Calculated properties

beta-Ga2O3 (C2/m), Mn migration by the interstitial mechanism, path: the lowest for long-range travel along one line, charge +2
functional: r²SCAN
remark: a rival form or path lies close; the supercell may bias an open shell's anisotropy; not checked against measurements
lowest principal value of the elastic dipole difference, saddle point minus orientation-averaged ground state (positive = expansive): -17.5 eV
intermediate principal value of the saddle-point elastic dipole tensor relative to the orientation-averaged ground state (positive = expansive): -3.4 eV
max. principal value of the migration dipole tensor, transition state minus orientational average of the ground state (> 0 for expansion): 5.9 eV

4H-SiC (P63mc), H migration by the interstitial mechanism, path: the lowest for long-range travel within one plane, charge -1
functional: GGA-PBEsol
remark: a rival form or path lies close; not checked against measurements
lowest principal value of the elastic dipole difference, saddle point minus orientation-averaged ground state (positive = expansive): 0.3 eV
intermediate principal value of the saddle-point elastic dipole tensor relative to the orientation-averaged ground state (positive = expansive): 4.0 eV
max. principal value of the migration dipole tensor, transition state minus orientational average of the ground state (> 0 for expansion): 4.6 eV

monoclinic HfO2 (P21/c), Cu migration by the interstitial mechanism, path: the lowest for long-range travel within one plane, charge +1
functional: GGA-PBEsol
remark: not checked against measurements
lowest principal value of the elastic dipole difference, saddle point minus orientation-averaged ground state (positive = expansive): -2.2 eV
intermediate principal value of the saddle-point elastic dipole tensor relative to the orientation-averaged ground state (positive = expansive): 13.4 eV
max. principal value of the migration dipole tensor, transition state minus orientational average of the ground state (> 0 for expansion): 17.3 eV

zinc-blende SiGe (F-43m), Zn migration by the interstitial mechanism, an ordered alloy, path: the lowest for long-range travel, charge +2
functional: HSE
remark: a rival form or path lies close; not checked against measurements
lowest principal value of the elastic dipole difference, saddle point minus orientation-averaged ground state (positive = expansive): 0.6 eV
intermediate principal value of the saddle-point elastic dipole tensor relative to the orientation-averaged ground state (positive = expansive): 2.7 eV
max. principal value of the migration dipole tensor, transition state minus orientational average of the ground state (> 0 for expansion): 2.7 eV

copper (Fm-3m, no. 225), Cu diffusion via vacancies, path: a nearest-neighbour hop
functional: GGA-PBEsol
remark: this method missed its lab check
lowest principal value of the elastic dipole difference, saddle point minus orientation-averaged ground state (positive = expansive): -0.7 eV
intermediate principal value of the saddle-point elastic dipole tensor relative to the orientation-averaged ground state (positive = expansive): -0.1 eV
max. principal value of the migration dipole tensor, transition state minus orientational average of the ground state (> 0 for expansion): 5.7 eV

Ag (Fm-3m), Ti migration by the vacancy mechanism, path: the lowest for long-range travel, on Ag's site, paired with a vacancy of Ag
functional: RPBE
remark: a rival form or path lies close; the same calculation in PBEsol missed its lab check
lowest principal value of the elastic dipole difference, saddle point minus orientation-averaged ground state (positive = expansive): -1.5 eV
intermediate principal value of the saddle-point elastic dipole tensor relative to the orientation-averaged ground state (positive = expansive): -0.1 eV
max. principal value of the migration dipole tensor, transition state minus orientational average of the ground state (> 0 for expansion): 4.4 eV

diamond-cubic germanium (Fd-3m, no. 227), diffusion of interstitial Na, path: the lowest for long-range travel, charge +1
functional: GGA-PBEsol
remark: the same calculation in r2SCAN missed its lab check
lowest principal value of the elastic dipole difference, saddle point minus orientation-averaged ground state (positive = expansive): -3.5 eV
intermediate principal value of the saddle-point elastic dipole tensor relative to the orientation-averaged ground state (positive = expansive): 4.6 eV
max. principal value of the migration dipole tensor, transition state minus orientational average of the ground state (> 0 for expansion): 4.6 eV

diamond cubic silicon (Fd-3m, no. 227), diffusion of interstitial Ta, path: the lowest for long-range travel, charge +1
functional: GGA-PBEsol
remark: the same calculation in r2SCAN missed its lab check
lowest principal value of the elastic dipole difference, saddle point minus orientation-averaged ground state (positive = expansive): 3.1 eV
intermediate principal value of the saddle-point elastic dipole tensor relative to the orientation-averaged ground state (positive = expansive): 6.0 eV
max. principal value of the migration dipole tensor, transition state minus orientational average of the ground state (> 0 for expansion): 13.4 eV

fcc aluminum, Al-vacancy-assisted migration of Al-site Ta, path: the lowest for long-range travel
functional: GGA-PBEsol
remark: this method missed its lab check
lowest principal value of the elastic dipole difference, saddle point minus orientation-averaged ground state (positive = expansive): -4.1 eV
intermediate principal value of the saddle-point elastic dipole tensor relative to the orientation-averaged ground state (positive = expansive): -1.5 eV
max. principal value of the migration dipole tensor, transition state minus orientational average of the ground state (> 0 for expansion): 6.9 eV

zinc blende gallium arsenide, diffusion of interstitial Sn, path: the lowest for long-range travel, charge +2
functional: GGA-PBEsol
remark: a rival form or path lies close; the same calculation in r2SCAN missed its lab check
lowest principal value of the elastic dipole difference, saddle point minus orientation-averaged ground state (positive = expansive): -3.1 eV
intermediate principal value of the saddle-point elastic dipole tensor relative to the orientation-averaged ground state (positive = expansive): -1.5 eV
max. principal value of the migration dipole tensor, transition state minus orientational average of the ground state (> 0 for expansion): 2.1 eV

hafnium silicate (I4$_1$/amd, no. 141), diffusion of interstitial Al, path: the lowest for long-range travel along one line, charge +3
functional: GGA-PBEsol
remark: not checked against measurements
lowest principal value of the elastic dipole difference, saddle point minus orientation-averaged ground state (positive = expansive): 0.0 eV
intermediate principal value of the saddle-point elastic dipole tensor relative to the orientation-averaged ground state (positive = expansive): 3.9 eV
max. principal value of the migration dipole tensor, transition state minus orientational average of the ground state (> 0 for expansion): 4.6 eV

β-silicon nitride, diffusion of interstitial H, path: the lowest for long-range travel along one line, charge -1
functional: HSE
remark: not checked against measurements
lowest principal value of the elastic dipole difference, saddle point minus orientation-averaged ground state (positive = expansive): -13.8 eV
intermediate principal value of the saddle-point elastic dipole tensor relative to the orientation-averaged ground state (positive = expansive): -8.2 eV
max. principal value of the migration dipole tensor, transition state minus orientational average of the ground state (> 0 for expansion): 0.8 eV

cubic yttrium oxide (Ia-3, no. 206), diffusion of interstitial Ge, path: the lowest for long-range travel, charge 0
functional: GGA-PBEsol
remark: a rival form or path lies close; not checked against measurements
lowest principal value of the elastic dipole difference, saddle point minus orientation-averaged ground state (positive = expansive): -6.7 eV
intermediate principal value of the saddle-point elastic dipole tensor relative to the orientation-averaged ground state (positive = expansive): 0.7 eV
max. principal value of the migration dipole tensor, transition state minus orientational average of the ground state (> 0 for expansion): 9.1 eV

w-aluminum nitride, diffusion of interstitial W, path: the lowest for long-range travel within one plane, charge +2
functional: HSE
remark: the supercell may bias an open shell's anisotropy; not checked against measurements
lowest principal value of the elastic dipole difference, saddle point minus orientation-averaged ground state (positive = expansive): 0.0 eV
intermediate principal value of the saddle-point elastic dipole tensor relative to the orientation-averaged ground state (positive = expansive): 11.0 eV
max. principal value of the migration dipole tensor, transition state minus orientational average of the ground state (> 0 for expansion): 15.7 eV

carbon (Fd-3m, no. 227), C-vacancy-assisted migration of C-site B, path: the lowest for long-range travel, charge -2
functional: HSE
remark: the pair may not be bound; the same calculation in r2SCAN missed its lab check
lowest principal value of the elastic dipole difference, saddle point minus orientation-averaged ground state (positive = expansive): -27.5 eV
intermediate principal value of the saddle-point elastic dipole tensor relative to the orientation-averaged ground state (positive = expansive): 8.7 eV
max. principal value of the migration dipole tensor, transition state minus orientational average of the ground state (> 0 for expansion): 16.0 eV

MgO (Fm-3m), P migration by the interstitial mechanism, path: the lowest for long-range travel, charge -1
functional: r²SCAN
remark: not checked against measurements
lowest principal value of the elastic dipole difference, saddle point minus orientation-averaged ground state (positive = expansive): -3.7 eV
intermediate principal value of the saddle-point elastic dipole tensor relative to the orientation-averaged ground state (positive = expansive): -3.3 eV
max. principal value of the migration dipole tensor, transition state minus orientational average of the ground state (> 0 for expansion): 15.9 eV

wurtzite zinc oxide (P6$_3$mc, no. 186), diffusion of interstitial Ag, path: the lowest for long-range travel within one plane, charge +1
functional: GGA-PBEsol
remark: a rival form or path lies close; not checked against measurements
lowest principal value of the elastic dipole difference, saddle point minus orientation-averaged ground state (positive = expansive): 2.5 eV
intermediate principal value of the saddle-point elastic dipole tensor relative to the orientation-averaged ground state (positive = expansive): 2.9 eV
max. principal value of the migration dipole tensor, transition state minus orientational average of the ground state (> 0 for expansion): 3.0 eV

α-quartz silica, diffusion of interstitial K, path: the lowest for long-range travel along one line, charge +1
functional: HSE
remark: depends on the cell's size; not checked against measurements
lowest principal value of the elastic dipole difference, saddle point minus orientation-averaged ground state (positive = expansive): -3.2 eV
intermediate principal value of the saddle-point elastic dipole tensor relative to the orientation-averaged ground state (positive = expansive): 0.3 eV
max. principal value of the migration dipole tensor, transition state minus orientational average of the ground state (> 0 for expansion): 3.9 eV

α-Al2O3 (R-3c), N migration by the vacancy mechanism, path: the lowest for long-range travel, on O's site, paired with a vacancy of O, charge -1
functional: r²SCAN
remark: a rival form or path lies close; a doubtful electronic state; not checked against measurements
lowest principal value of the elastic dipole difference, saddle point minus orientation-averaged ground state (positive = expansive): 3.0 eV
intermediate principal value of the saddle-point elastic dipole tensor relative to the orientation-averaged ground state (positive = expansive): 10.1 eV
max. principal value of the migration dipole tensor, transition state minus orientational average of the ground state (> 0 for expansion): 13.7 eV

zinc blende aluminum arsenide, diffusion of interstitial F, path: the lowest for long-range travel, charge -1
functional: HSE
remark: not checked against measurements
lowest principal value of the elastic dipole difference, saddle point minus orientation-averaged ground state (positive = expansive): -3.6 eV
intermediate principal value of the saddle-point elastic dipole tensor relative to the orientation-averaged ground state (positive = expansive): -3.5 eV
max. principal value of the migration dipole tensor, transition state minus orientational average of the ground state (> 0 for expansion): 9.4 eV

cubic indium oxide, diffusion of interstitial Zn, path: the lowest for long-range travel, charge +2
functional: HSE
remark: not checked against measurements
lowest principal value of the elastic dipole difference, saddle point minus orientation-averaged ground state (positive = expansive): -1.5 eV
intermediate principal value of the saddle-point elastic dipole tensor relative to the orientation-averaged ground state (positive = expansive): 8.7 eV
max. principal value of the migration dipole tensor, transition state minus orientational average of the ground state (> 0 for expansion): 10.9 eV

MnP-type nickel monosilicide, Ni-vacancy-assisted migration of Ni-site Mn, path: the lowest for long-range travel
functional: GGA-PBEsol
remark: a rival form or path lies close; not checked against measurements
lowest principal value of the elastic dipole difference, saddle point minus orientation-averaged ground state (positive = expansive): 0.2 eV
intermediate principal value of the saddle-point elastic dipole tensor relative to the orientation-averaged ground state (positive = expansive): 5.2 eV
max. principal value of the migration dipole tensor, transition state minus orientational average of the ground state (> 0 for expansion): 7.1 eV

monoclinic zirconia, diffusion of interstitial H, path: the lowest for long-range travel within one plane, charge -1
functional: r²SCAN
remark: not checked against measurements
lowest principal value of the elastic dipole difference, saddle point minus orientation-averaged ground state (positive = expansive): -3.1 eV
intermediate principal value of the saddle-point elastic dipole tensor relative to the orientation-averaged ground state (positive = expansive): 0.3 eV
max. principal value of the migration dipole tensor, transition state minus orientational average of the ground state (> 0 for expansion): 6.3 eV

hexagonal La2O3 (P-3m1), In migration by the vacancy mechanism, path: the lowest for long-range travel within one plane, on La's site, paired with a vacancy of La, charge -3
functional: GGA-PBEsol
remark: a rival form or path lies close; not checked against measurements
lowest principal value of the elastic dipole difference, saddle point minus orientation-averaged ground state (positive = expansive): -8.0 eV
intermediate principal value of the saddle-point elastic dipole tensor relative to the orientation-averaged ground state (positive = expansive): -2.7 eV
max. principal value of the migration dipole tensor, transition state minus orientational average of the ground state (> 0 for expansion): 8.7 eV